crystal & system & functional & remark & result \\
\hline
the reaction SiH3SiH2* → SiH3* + SiH2* on Mo(321) & - & harmonic transition-state theory on optB88-vdW//rev-vdW-DF2 & the same calculation in rev-vdW-DF2 missed its lab check on barriers; an adsorbate has partly split; the barrier may be far too high, as the path may not begin at the reactant's lowest pose & base-10 logarithm of the forward reaction rate constant in s⁻¹ at 200 °C 6.2; base-10 logarithm of the forward reaction rate constant in s⁻¹ at 300 °C 7.3; base-10 logarithm of the forward reaction rate constant in s⁻¹ at 400 °C 8.1 \\
melt-quenched amorphous InGaZnO$_4$ (quench rate 270 K/ps) & O atom (bonded to 1 In, 1 Ga and 1 Zn; 3.16 Å from the defect) at interstitial H (charge -1; as H on metal; nearest metals Zn at 1.6 Å, Ga at 2.4 Å, Ga at 2.6 Å, Zn at 3.3 Å and Zn at 3.4 Å) & LAK on r2SCAN geometries & such values missed their lab check; a learned potential made the glass; usually not the lowest form at this charge; includes a lasting rearrangement of the glass & oxygen-17 quadrupolar coupling C_Q 4.74 MHz \\
hydroxylated monoclinic HfO$_2$ (-111) facet with 2.3 terminal OH and 2.3 μ-OH groups per nm² & Cl atom (bonded to Hf, and to Hf of the surface; accepting an H bond from O; one of 2 alike) of intact adsorbed HfCl4, adsorbed at an areal density of 0.76/nm² & r2SCAN ΔSCF on r2SCAN+rVV10 geometries & not checked against measurements; partly dissociated, with a bond stretched by over 18%; at best metastable, as a reacted form is lower; a bond of the surface opens & Cl 2p3/2 binding energy minus that of Cl bonded to Hf in gaseous HfCl$_4$ -2.39 eV; initial-state contribution to the Cl 2p3/2 core-level shift relative to Cl bonded to Hf in gas-phase HfCl$_4$ -1.05 eV; final-state contribution to the Cl 2p3/2 core-level shift relative to Cl bonded to Hf in gas-phase HfCl$_4$ -1.34 eV \\
SiO$_2$ (amorphous, surface OH: 4.1 nm⁻²) & band of the antisymmetric C-H stretch of CH3 bonded to N (the higher in wavenumber of 2 such; 4 modes per cell) at the reacting site before the step O-H* + O-Hf(C5H5)(NMe2)2* → (O)2Hf(C5H5)(NMe2)* + HNMe2 (earlier: HfCp(NMe2)3 binds at O-H and loses NMe2 as HNMe2), cell covering 1.5 square nanometres & rev-vdW-DF2 & one small patch, and a learned potential made the glass & d$_{avg}$ of the bonds involved in the stretching mode 1.103 Å \\
the gas-phase protolysis SnCl4 + HI → SnCl3I + HCl & - & ωB97X-D3(BJ) & - & r_Sn–I (new bond in product 1) 2.59 Å; Sn–I Mayer bond order in the first product (new bond) 1.11; Hirshfeld partial charge on the Sn atom of the first product 0.49 e; r(H–Cl) for the bond formed in the second product 1.28 Å; MBO of the newly formed H–Cl bond in product 2 0.99 \\
gas-phase dissociative ionization e⁻ + RuMeCl → RuMe⁺ + Cl + 2 e⁻ & - & PBE0-D3(BJ)//ωB97X-D3(BJ) & not checked against measurements; a ground state's spin is unsure & reaction threshold energy from thermochemistry at 0 K 11.16 eV \\
reaction BC* → B* + C* on Ni/Si-terminated NiSi(111) & - & harmonic transition-state theory on rev-vdW-DF2 & this method missed its lab check on barriers; the surface itself rearranges & 300 °C reverse rate constant per site at unit coverages, log10(k/s⁻¹) 3.0 \\
gas-phase dissociation RuCp(allyl)⁺ → RuCp⁺ + allyl & - & ωB97M-V//ωB97X-D3(BJ) & not checked against measurements & E$_{diss}$ at 0 K 2.82 eV \\
atomic Cl adsorbed on bare WC(0001), ending in W & areal density of adsorbates: 1.14 nm⁻² & vdW-DF2 & - & shortest Cl-W bond length between adsorbate and surface 2.58 Å \\
NH$_2$/H-terminated AlN(10-10), with one NH$_2$ per surface Al and one H per surface N & reaction N-H* + N-AlMe2* → (N)2AlMe* + CH4 (later ligand exchange; following N-H* + AlMe3 → N-AlMe2* + CH4; the grafted Al is bonded to one N and one NH2 of the surface), cell cross-section 0.93 nm² parallel to the surface & r2SCAN+rVV10 & - & zero-point energy difference between transition state and initial state -0.13 eV; zero-point correction to ΔE$_{rxn}$, to the separated products -0.10 eV \\
Cr at the hcp Ru Σ7 (21-30)[0001] symmetric tilt GB & Γ = 1/0.61 atoms/nm² & r2SCAN meta-GGA & not checked against measurements; the host has moments that may be an artifact & solute segregation energy at the fracture surface, lowest-energy site of both surfaces, relative to a substitutional site in bulk Ru (negative means attraction to the surface) -0.61 eV \\
Ga-substituted wurtzite Al$_{0.75}$Sc$_{0.25}$N (8.33% cation-site substitution) & (0001) film, biaxial strain ε = -2%, one quasi-random cation arrangement in an Al$_{32}$Sc$_{12}$Ga$_4$N$_{48}$ cell & r2SCAN+rVV10 & not checked against measurements & κ$_⊥$ (static, perpendicular to c, fixed strain) 8.98; low-frequency dielectric constant for E ∥ c, clamped cell 11.00 \\
bare W(110) & pentakis(dimethylamido)tantalum adsorbed on a full inhibitor layer of butanethiol (bound by BuSH → C4H9* + S* + ½ H2; 2.7 per nm²), less one molecule per cell,, 1.48 nm² cell & transition-state theory on optB88-vdW//r2SCAN+rVV10 & not checked against measurements; the inhibitors move aside, over an unknown barrier; with estimated vibrations & molecular desorption activation energy from the local Arrhenius slope at 250 °C 1.34 eV; log10[k$_{des}$,mol (s⁻¹)] at 150 °C 3.7; log10[k$_{des}$,mol (s⁻¹)] at 250 °C 6.8; log10[k$_{des}$,mol (s⁻¹)] at 350 °C 8.8 \\
gaseous ReBr5⁺ & doublet, cation of: rhenium pentabromide & ωB97X-D3(BJ) & - & shortest center-to-ligand Re-Br distance 2.265 Å; largest Re–Br separation between centre and ligand 2.359 Å; min ∠Br-Re-Br 85 °; θ$_{max}$(Br–Re–Br) 146 ° \\
Ru(0001) (clean) vs. a-HfO$_2$ (6.7 OH nm⁻²) & initial uptake of bis(ethylcyclopentadienyl)ruthenium after the inhibitor acetylacetone (enol) (100 Pa; a full layer wherever it stays), partial pressure of the precursor: 10 Pa & transition-state theory on r2SCAN+rVV10 (no better than guessing on published processes) & this method missed its lab check on sticking probabilities; first steps on ideal surfaces, not a film's selectivity; one patch of a glass that a learned potential made; this approach missed its lab check on selectivity; uptake on HfO2 is rough; uptake on Ru(0001) is rough & log10(R_Ru(0001)/R_HfO$_2$) for uptake at 150 °C 47.2; log10(R_Ru(0001)/R_HfO$_2$) for uptake at 250 °C 38.2; log10(R_Ru(0001)/R_HfO$_2$) for uptake at 350 °C 32.1 \\
F atom loss from gaseous TiF$_4$(thf) upon electron attachment to leave TiF$_3$(thf)⁻ as weakly associated fragments & thf: tetrahydrofuran & ωB97M-V//ωB97X-D3(BJ) & not checked against measurements; a ground state's spin is unsure & reaction threshold energy from thermochemistry at 0 K 4.95 eV \\